DFT results

the SnS-type GeS monolayer (at +2% biaxial strain, in a form with the polar displacement turned along the zigzag axis, on the polar form's lattice) was studied in DFT-LDA (remark: not checked against measurements), where its total energy with respect to the polar structure equals 100.62 meV per 4-atom cell. the SnS-type SnSe monolayer (in a form with the polar displacement turned along the zigzag axis, on the polar form's lattice) was studied in DFT (r2SCAN) (remark: not checked against measurements), where its total energy with respect to the polar structure equals 140.39 meV per 4-atom cell.